Computed values

* Pd2In (Pnma): WC DOS within ~0.4 eV of EF 0.400 states/eV per atom
* In5GaP4Sb2 (P3m1), neutral In vacancy (site 5 of 5), 36-atom cell, from the pure elements: DFT (LDA) (remark: doubtful: it includes the strain energy of another functional's geometry) E_f 1.86 eV
* PdAu4Al (Amm2): DFT-PBEsol bulk elastic modulus 171 GPa
* BaNi2As2O8 (R-3): PBEsol+DMFT largest lasting magnetic moment of any d shell in the paramagnetic regime 1.868 Bohr magnetons, highest instantaneous on-site magnetic moment of the d electrons 1.904 Bohr magnetons
* NbCoP (Pnma): r2SCAN+rVV10 E_f -0.90 eV/atom
* SrCuGe (I41md), (110) surface, 4.6 Å film: HSEsol WF 2.66 eV
* SbAt3 (R-3), sheet, 2 layers: optB88-vdW cleavage energy Ecl 0.26 J m-2
* CdZnO2 (P2): TM theoretical occupied-unoccupied gap 0.046 eV
* BeZn3Te4 (P-43m), substitutional Sb impurity at the Te site, 1 in 16: SCAN+rVV10 (remark: doubtful: it includes the strain energy of another functional's geometry) energy of substitution 1.61 eV
* MgRh2PdB (P4/mmm), neutral B-on-Pd antisite, 30-atom cell: DFT-HSE06 DOS within ~0.4 eV of EF 0.459 states/eV per atom
* (010) Ca3Ga2Ge2 surface (Immm), 11.1 Å film: HSEsol WF 3.61 eV
* LiCuAlGaSe4 (I-4): DFT-HSE06 volume per atom 22.4 Å3/atom
* (11-20) TiSe surface (P-6m2), 11.8 Å film: DFT-r2SCAN average nearest-neighbor distance ⟨dNN⟩ 2.564 Å, film thickness t from the outermost nuclear positions 10.82 Å, shortest interatomic distance 2.518 Å
* MnTeMoO6 (P21212), sheet, 2 layers: rVV10 (remark: not the ground state) maximum spin magnetic moment on a single atom 4.229 Bohr magnetons
* YBi5Sc2O12 (P1): SevenNet-0 (machine-learned potential) E_f -2.10 eV/atom
* CdO (Pmmn), neutral Cd monovacancy (site 2 of 2), 24-atom cell: HLE17 net spin magnetic moment per cell 2 Bohr magnetons, maximum spin magnetic moment on a single atom 0.477 Bohr magnetons